r²SCAN+rVV10 gives the reaction O-H* + Hf(MeCp)2Me(OMe) → O-Hf(MeCp)2Me* + MeOH (Hf(MeCp)2Me(OMe) = methoxo(methyl)bis(methylcyclopentadienyl)hafnium) at a full inhibitor layer of (dimethylamino)trimethylsilane (bound by SiMe3(NMe2) + H* → SiC3H9* + C2H7N; 2.8 per nm²) on a-SiO₂ (4.1 OH/nm²) (1.45 nm² of surface per supercell) (remark: one patch of a glass that a learned potential made; the slab has a lower form) a reacting H-O distance at the transition state (shorter of two) of 1.00 Å, a reacting H-O distance at the transition state (longer of two) of 1.90 Å, a reacting Hf-O distance at the transition state (shorter of two) of 2.15 Å and a reacting Hf-O distance at the transition state (longer of two) of 2.95 Å.